DFT results

At the rev-vdW-DF2 level, Cu(CF3C(O)CC(CF3)O) adsorbed on Al/Cu-terminated θ-CuAl2(101) shows a net Bader charge on the adsorbate of -2.84 e, a work function change on adsorption (one adsorbate per 1.88 nm²) of 0.33 eV and a highest harmonic wavenumber of the adsorbate of 1513 cm-1.

According to r²SCAN+rVV10, acetic acid adsorbed on amorphous Si3N4 with 4.3 F and 4.3 NH per nm² (molecularly adsorbed at 0.86 per nm²) (remark: one small patch, and a learned potential made the glass; the surface is metastable, as it has a lower form; at best metastable, as a reacted form is lower in r2SCAN+rVV10) has a net Bader charge on the adsorbate of -0.02 e and a vacuum level shift on adsorption of -0.29 eV.

At the rev-vdW-DF2 level, atomic O on C$_{2}$H$_{5}$-precovered Ru(0001) (4.9 C$_{2}$H$_{5}$/nm²) (in-plane cell area 1.02 nm²) (remark: the layer has a lower arrangement that the search missed; the search may have missed a lower arrangement of the layer) shows a net Bader charge on the adsorbate of -0.87 e, a work function change on adsorption of 0.12 eV and a highest harmonic wavenumber of the adsorbate of 487 cm-1.

At the rev-vdW-DF2 level, CH3C(O)O adsorbed on Pt(111) shows a net Bader charge on the adsorbate of -0.39 e, a work function change on adsorption (one adsorbate per 1.29 nm²) of -0.64 eV and a highest harmonic wavenumber of the adsorbate of 3075 cm-1.

According to rev-vdW-DF2, atomic H adsorbed on Si-terminated C54-TiSi2(111) precovered with 10.3 CH3 per nm² (1.36 nm² cell) (remark: the surface itself rearranges; the layer rearranges into a lower form than its reference; the layer has a lower arrangement that the search missed; may include a further rebuilding of the surface) has a net Bader charge on the adsorbate of -0.66 e, a work function change on adsorption of 0.01 eV and a highest harmonic wavenumber of the adsorbate of 1577 cm-1.

According to rev-vdW-DF2, CH3CH(CH3)NC(CH2)NCH(CH2)CH2 adsorbed on Ni/Si-terminated NiSi(010) (axes b < a < c) has a net Bader charge on the adsorbate of -2.21 e, a work function change on adsorption (one adsorbate per 1.73 nm²) of -0.65 eV and a highest harmonic wavenumber of the adsorbate of 3150 cm-1.

At the r²SCAN+rVV10 level, OH adsorbed on fluorinated α-Al2O3(0001), with 5.1 terminal F and 5.1 bridging F per nm² (coverage 0.73 per nm², intact) shows a net Bader charge on the adsorbate of -0.12 e, a vacuum level shift on adsorption of -0.61 eV and a magnitude of the adsorbate's Hirshfeld spin moment of 0.80 μB.

According to rev-vdW-DF2, N$_{2}$ adsorbed on the Rh(111) surface with 1.9 preadsorbed Cp ligands per nm² (in-plane cell area 1.57 nm²) has a net Bader charge on the adsorbate of -0.24 e, a work function change on adsorption of 0.12 eV and a highest harmonic wavenumber of the adsorbate of 2126 cm-1.

At the rev-vdW-DF2 level, AlH(CH3)2 adsorbed on Al/Ir-terminated IrAl(110) precovered with 3.9 Al per nm² (1.02 nm² cell) (remark: it may split as it lands) shows a net Bader charge on the adsorbate of -0.29 e, a work function change on adsorption of 0.27 eV and a highest harmonic wavenumber of the adsorbate of 3006 cm-1.

According to rev-vdW-DF2, Zr(cyclo[C(CH3)CHCCHCH]) adsorbed on Al-terminated D023-ZrAl3(110) has a net Bader charge on the adsorbate of -0.07 e, a work function change on adsorption (one adsorbate per 1.47 nm²) of -0.29 eV and a highest harmonic wavenumber of the adsorbate of 3124 cm-1.

At the r²SCAN+rVV10 level, OH on the bare InAs(110) surface (molecularly adsorbed at 0.64 per nm²) shows a net Bader charge on the adsorbate of -0.69 e, a vacuum level shift on adsorption of 0.01 eV and a magnitude of the adsorbate's Hirshfeld spin moment of 0.00 μB.

At the r²SCAN+rVV10 level, SiF$_{4}$ on the Ti-ended clean TiN(111) slab (molecularly adsorbed at 1.08 per nm²) (remark: the slab's magnetism is unchecked; the slab's magnetism is probably much exaggerated; at best metastable, as a reacted form is lower in r2SCAN+rVV10) shows a net Bader charge on the adsorbate of -1.49 e, a work function change on adsorption of 0.34 eV and a magnitude of the adsorbate's Hirshfeld spin moment of 0.21 μB.

At the r²SCAN+rVV10 level, Ti(OiPr)4 adsorbed on bare In0.5Ga0.5As(110) (coverage 0.51 per nm², intact) (remark: the alloy is an ordered stand-in) shows a net Bader charge on the adsorbate of -0.05 e and a vacuum level shift on adsorption of -1.07 eV.

According to rev-vdW-DF2, adsorbed MoO$_{2}$I$_{2}$ on Mo(321) with preadsorbed H at 10.8 atoms/nm² (in-plane cell area 1.11 nm²) (remark: the layer rearranges into a higher form than its reference, and a lower one may exist; it may split as it lands) has a net Bader charge on the adsorbate of -1.88 e, a work function change on adsorption of -0.42 eV and a highest harmonic wavenumber of the adsorbate of 520 cm-1.

According to r²SCAN+rVV10, Ta(NtBu)(NEt2)3 adsorbed on fluorinated rutile SnO2(110), with 4.7 terminal F and 4.7 bridging F per nm² (molecularly adsorbed at 0.58 per nm²) (remark: the gap nearly closes, so it's sensitive to the cell and method) has a net Bader charge on the adsorbate of 1.45 e, a vacuum level shift on adsorption of -3.29 eV and a magnitude of the adsorbate's Hirshfeld spin moment of 1.48 μB.

According to r²SCAN+rVV10, C$_{2}$H$_{2}$ precursor or reactant on an unpassivated monoclinic ZrO$_{2}$(-111) surface (molecularly adsorbed at 0.75 per nm²) (remark: some Bader basins are ill defined) has a net Bader charge on the adsorbate of -0.03 e.

At the r²SCAN+rVV10 level, Hf(NEtMe)4 adsorbed on Ge(100)-(2×1), with one Cl on each dimer atom (molecularly adsorbed at 0.39 per nm²) (remark: the gap nearly closes, so it's sensitive to the cell and method; at best metastable, as a reacted form is lower in r2SCAN+rVV10) shows a net Bader charge on the adsorbate of 0.16 e and a vacuum level shift on adsorption of -0.30 eV.

At the rev-vdW-DF2 level, cyclo[CCHCHCHCH] adsorbed on Sc/Si-terminated ScSi(010) (axes c < a < b) shows a net Bader charge on the adsorbate of -1.27 e, a work function change on adsorption (one adsorbate per 1.16 nm²) of 0.65 eV and a highest harmonic wavenumber of the adsorbate of 3117 cm-1.

According to rev-vdW-DF2, Ir(C2H4)2(acac) adsorbed on Ir(211) precovered with 5.5 H per nm² (1.82 nm² cell, acac: acetylacetonate) has a net Bader charge on the adsorbate of 0.01 e, a work function change on adsorption of -1.14 eV and a highest harmonic wavenumber of the adsorbate of 3107 cm-1.

At the r²SCAN+rVV10 level, MeOH adsorbed on α-cristobalite SiO2(101) with 4.9 OCH3 per nm² (molecularly adsorbed at 0.61 per nm²) (remark: distant slab atoms move, so it may depend on the cell's size) shows a net Bader charge on the adsorbate of 0.00 e and a vacuum level shift on adsorption of 0.27 eV.

At the rev-vdW-DF2 level, Ru(acac)(CO) adsorbed on Al/Ru-terminated RuAl(110) (acac: acetylacetonate) shows a net Bader charge on the adsorbate of -1.93 e, a work function change on adsorption (one adsorbate per 1.77 nm²) of -0.33 eV and a highest harmonic wavenumber of the adsorbate of 3050 cm-1.

According to rev-vdW-DF2, adsorbed SiH$_{3}$N(CH$_{3}$)$_{2}$ on the silicon-terminated (10-12) surface of NbSi$_{2}$ already bearing 3.9 N(CH$_{3}$)$_{2}$ per square nanometer (in-plane cell area 1.53 nm²) (remark: an adsorbed state may be short-lived) has a net Bader charge on the adsorbate of 0.00 e, a work function change on adsorption of -0.02 eV and a highest harmonic wavenumber of the adsorbate of 3001 cm-1.

At the rev-vdW-DF2 level, SiH$_{2}$Cl adsorbed on Si-terminated Mo$_{3}$Si(110) precovered with 17.7 F per nm² (in-plane cell area 1.35 nm²) (remark: the surface itself rearranges) shows a net Bader charge on the adsorbate of 0.25 e, a work function change on adsorption of -0.32 eV and a highest harmonic wavenumber of the adsorbate of 2189 cm-1.

According to rev-vdW-DF2, adsorbed SiH$_{3}$Cl on the silicon-terminated (111) surface of CoSi$_{2}$ already bearing 3.6 CO per square nanometer (in-plane cell area 1.12 nm²) has a net Bader charge on the adsorbate of 0.00 e, a work function change on adsorption of -0.27 eV and a highest harmonic wavenumber of the adsorbate of 2201 cm-1.

According to rev-vdW-DF2, atomic Ta coadsorbed with a pre-existing F adlayer (8.6 atoms nm⁻²) on Al-terminated Al$_{3}$Ta(110) (in-plane cell area 1.4 nm²) (remark: the surface itself rearranges) has a net Bader charge on the adsorbate of 0.67 e, a work function change on adsorption of -0.40 eV and a highest harmonic wavenumber of the adsorbate of 177 cm-1.

According to r²SCAN+rVV10, CF$_{2}$ on the clean diamond(100)-(2×1) surface with symmetric dimers (molecularly adsorbed at 0.99 per nm²) (remark: a lower magnetic state wasn't used) has a net Bader charge on the adsorbate of -0.01 e and a vacuum level shift on adsorption of 0.08 eV.

At the rev-vdW-DF2 level, SiIN(CH$_{3}$)$_{2}$ surface species on a Mo$_{5}$Si$_{3}$(110) slab with silicon termination shows a net Bader charge on the adsorbate of -0.19 e, a work function change on adsorption (one adsorbate per 1.01 nm²) of -0.02 eV and a highest harmonic wavenumber of the adsorbate of 2981 cm-1.

According to rev-vdW-DF2, Mo(NH3)P(PF3)4 adsorbed on Mo/N-terminated β-Mo2N(001) has a net Bader charge on the adsorbate of -1.22 e, a work function change on adsorption (one adsorbate per 1.62 nm²) of 0.25 eV and a highest harmonic wavenumber of the adsorbate of 3435 cm-1.

At the r²SCAN+rVV10 level, aminated m-HfO$_{2}$(001) (3.8 bridging NH$_{2}$, 3.8 bridging OH per nm²) with adsorbed MoF$_{6}$ (molecularly adsorbed at 0.95 per nm²) (remark: the surface is metastable, as it has a lower form; at best metastable, as a reacted form is lower in r2SCAN+rVV10) shows a net Bader charge on the adsorbate of -0.53 e and a vacuum level shift on adsorption of 1.21 eV.

At the rev-vdW-DF2 level, the SiH$_{2}$Cl$_{2}$ adsorbate on a tetragonal WSi$_{2}$(112) slab with Si termination and a pre-existing Br adlayer of 6.4 atoms nm⁻² (in-plane cell area 1.24 nm²) (remark: the surface itself rearranges; an adsorbed state may be short-lived; the layer has a lower arrangement that the search missed) shows a net Bader charge on the adsorbate of -0.02 e, a work function change on adsorption of 0.20 eV and a highest harmonic wavenumber of the adsorbate of 2223 cm-1.

At the rev-vdW-DF2 level, CH3 adsorbed on Al/Ni-terminated NiAl(110) precovered with 1.2 iPr-amd per nm² (1.64 nm² cell, iPr-amd: N,N'-diisopropylacetamidinate) shows a net Bader charge on the adsorbate of -0.59 e, a work function change on adsorption of -0.10 eV and a highest harmonic wavenumber of the adsorbate of 2916 cm-1.

According to rev-vdW-DF2, HfH(NH$_{2}$)Cl$_{2}$ adsorbed on the Hf/N-terminated HfN(100) surface has a net Bader charge on the adsorbate of -0.82 e, a work function change on adsorption (one adsorbate per 1.03 nm²) of 0.28 eV and a highest harmonic wavenumber of the adsorbate of 3423 cm-1.